compound; space group; case; functional; Seebeck coefficient at room temperature and an electron concentration of 10²⁰ cm⁻³ with a scattering rate proportional to the density of states [uV/K]; S (p = 10²⁰ cm⁻³, T = 300 K, τ⁻¹ ∝ DOS) [uV/K]
TlCuTe; Pnma; temperature: 300, doping: 20; scattering in proportion to the density of states in r²SCAN with spin-orbit coupling; -4; 52
cubic InTbLi2; Fm-3m, #225; temperature: 300, doping: 20; scattering in proportion to the density of states in PBEsol with spin-orbit coupling; -20; -9
Y2SiCl2; P-3m1; temperature: 300, bands: hse06, doping: 20; Boltzmann transport with scattering in proportion to the density of states (r²SCAN's bands fitted to HSE06's, with spin-orbit coupling); -82; 173
Li2TbGa; Fm-3m; temperature: 300, doping: 20; scattering in proportion to the density of states in PBEsol with spin-orbit coupling; -29; -27